First-principles data

Pd6Zn2B (Fm-3m) by r²SCAN -> volume 14 Å³/atom
Ga₄PtRh₃La₂ (No. 115) by r²SCAN -> shear modulus 33.5 GPa, Young's modulus 92.5 GPa, Poisson ratio 0.38, density 9.31 g/cm³, hydrostatic bulk modulus 127 GPa, universal anisotropy index 0.10
In₃MgCa₂ (No. 69) by r²SCAN -> width of hyperbolic range 0.14 eV, mean interband ε2 from 800 to 2500 nm 33
ZnPt₆Ba₂Ge (No. 12) by r²SCAN -> bulk modulus 98 GPa